Task: estimate the HSE06 on r2SCAN+rVV10 geometries result for wurtzite GaN with Zn on 16.7% of the cation sites and Sn on 16.7% of the cation sites (stress-free, one quasi-random Ga32Zn8Sn8N48 cell, lowest unconstrained path found for polarization reversal in 48 formula units) (remark: not checked against measurements).
Answer: polarization reversal barrier 89.3 meV per formula unit

Q: What does DFT-LDA give for polar orthorhombic ZrO2 (space group 29) with cation-site Ba at 6.25% and compensating O vacancies on 3.12% of the O sublattice ((001) thin film, in-plane biaxial strain +2%, one Zr30Ba2O62 quasirandom supercell, homogeneous ferroelectric switching along the Pbcm path in which O²⁻ penetrates the cation planes) (remark: not checked against measurements)?
A: The polarization reversal barrier is 113.6 meV per formula unit, the reaction energy of polarization switching, E_final − E_initial, without dopant rearrangement is 0.1 meV per formula unit and the c-axis spontaneous polarization, half the polarization change on switching is 62.2 μC/cm².

Q: What does HSE06 on r2SCAN+rVV10 geometries give for polar orthorhombic (Pca21) ZrO2 with La on 6.25% of the cation sites and compensating vacancies on 1.56% of the O sites ((001) film at -1% biaxial strain, one quasi-random Zr30La2O63 cell, uniform polarization reversal with oxygen crossing the cation planes, through Pbcm) (remark: not checked against measurements)?
A: The polarization reversal barrier is 148.3 meV per formula unit.

Task: estimate the HSE06 on r2SCAN+rVV10 geometries result for wurtzite-type Al0.75Sc0.25N containing 4.17 at.% substitutional arsenic on an anion basis (fully relaxed, one Al36Sc12N46As2 SQS, lowest unconstrained polarization switching pathway found for 48 f.u.) (remark: not checked against measurements).
Answer: polarization reversal barrier 76.2 meV per formula unit

Task: estimate the DFT-LDA result for polar orthorhombic HfO2 (space group 29) with cation-site Y at 6.25% and compensating O vacancies on 1.56% of the O sublattice ((111)-oriented film at -3% biaxial strain, single Hf30Y2O63 special quasirandom structure, lowest unconstrained polarization-switching path found for 32 formula units) (remark: not checked against measurements; the path passes a structure below both polar states; the saddle is unconfirmed).
Answer: polarization reversal barrier 21.7 meV per formula unit

Q: What does r2SCAN+rVV10 give for polar orthorhombic ZrO2 (space group 29) with cation-site Lu at 6.25% and compensating O vacancies on 1.56% of the O sublattice ((001) thin film, in-plane biaxial strain +2%, one Zr30Lu2O63 quasirandom supercell, homogeneous ferroelectric switching along the Pbcm path in which O²⁻ penetrates the cation planes) (remark: not checked against measurements)?
A: The polarization reversal barrier is 141.9 meV per formula unit, the reaction energy of polarization switching, E_final − E_initial, without dopant rearrangement is 2.4 meV per formula unit and the c-axis spontaneous polarization, half the polarization change on switching is 68.9 μC/cm².

Q: What does r²SCAN give for Y-substituted wurtzite AlN (8.33% cation-site substitution) ((0001)-oriented film at +1% biaxial strain, single Al44Y4N48 special quasirandom structure, lowest unconstrained polarization-switching path found for 48 formula units) (remark: not checked against measurements)?
A: The polarization reversal barrier is 65.5 meV per formula unit.

Q: What does r²SCAN give for Pca21 HfO2 with S replacing 6.25% of the anions (Hf32O60S4 cell relaxed to zero stress, spatially uniform P reversal passing through the tetragonal configuration) (remark: not checked against measurements; the tetragonal structure is distorted)?
A: The polarization reversal barrier is 107.4 meV per formula unit, the reaction energy of polarization switching, E_final − E_initial, without dopant rearrangement is 0.0 meV per formula unit and the c-axis spontaneous polarization, half the polarization change on switching is 61.6 μC/cm².

Task: estimate the r2SCAN+rVV10 result for Zr-substituted wurtzite AlN (cation-site fraction 6.25%) with compensating cation vacancies (cation-site fraction 2.08%) ((0001) layer under equibiaxial strain of -3%, one Al44Zr3N48 special quasi-random cell, domain-wall-free polarity inversion through the h-BN-like layered structure) (remark: not checked against measurements).
Answer: polarization reversal barrier 552.5 meV per formula unit, reaction energy of polarization switching, E_final − E_initial, without dopant rearrangement 0.1 meV per formula unit and c-axis spontaneous polarization, half the polarization change on switching 142.6 μC/cm²